Nb7Ni [Im-3m]
functional: DFT (PBEsol)
remark: without LO-TO splitting
highest optical phonon frequency at Γ: 251 cm⁻¹

CoF4Pb [C2/m]
functional: SevenNet-0 (machine-learned potential)
remark: without LO-TO splitting
highest optical phonon frequency at Γ: 385 cm⁻¹

MgPt5Sn [P4/mmm]
functional: DFT (PBEsol)
remark: without LO-TO splitting
highest optical phonon frequency at Γ: 285 cm⁻¹

AgHfRhSn [F-43m]
functional: HISS
remark: without LO-TO splitting
highest optical phonon frequency at Γ: 153 cm⁻¹

Al2GeRu2Ta [I4/mmm]
functional: hybrid DFT (HSE06)
remark: without LO-TO splitting
highest optical phonon frequency at Γ: 407 cm⁻¹

NbPSe2Sr [P4/mmm]
functional: SevenNet-l3i5 (machine-learned potential)
remark: without LO-TO splitting
highest optical phonon frequency at Γ: 268 cm⁻¹

La2N3OTa [Immm]
functional: DFT (PBEsol)
remark: without LO-TO splitting
highest optical phonon frequency at Γ: 661 cm⁻¹

MgO6Sc2Zr [R3]
functional: DFT (PBEsol)
remark: without LO-TO splitting
highest optical phonon frequency at Γ: 654 cm⁻¹